Within r2SCAN, orthorhombic intermetallic Th2Rh3Sn5 (space group Cmc2_1) is found to have a magnetic moment per atom of 0.00 μB per atom.

Within r2SCAN, the hexagonal Sc6Te2Se(11-20) surface (space group P-62m) is found to have an E_surf of 1.05 J/m^2.